Simulation summary

WHCl4 adsorbed on W(110) by rev-vdW-DF2 (remark: some starts fell apart, so it may be short-lived) → shortest W(adsorbate)–W(surface) bond length 2.57 Å, nearest surface W distance from adsorbate Cl 2.43 Å, nearest surface W distance from adsorbate H 1.87 Å, longest W-Cl bond length in the adsorbate 2.52 Å, W–H bond distance in the adsorbate 1.84 Å